DFT results

Within PBE, a neutral vacancy on the Ti sublattice (site 2 of 2) in Ti₄ZnSiC₂ [P6̄m2] (32-atom simulation cell) is found to have a mean radial shift ⟨Δr⟩ of the defect's first neighbours (negative if inward) of 0.076 Å and a maximum host-atom displacement of 0.111 Å. TiSnO₄ [Pmn2₁] was studied in MACE-MPA-0 (machine-learned potential), where its formation energy equals -2.5 eV atom⁻¹.